First-principles data

crystal  case  theory  remark  log10 of the reaction rate per bond in 1/s from the Eyring equation at 80 °C with 1 M etchant
Si(SiH3)3-Br + HF2⁻ (Si-Br cleavage in water, cluster model of halogen-etched Si)  3 further explicit waters, etchant at 1 mol/L, associative path  r2SCAN-D4/SMD//B3LYP-D4  this method missed its lab check; the change with temperature is unreliable; rough, as its top isn't a saddle  8.3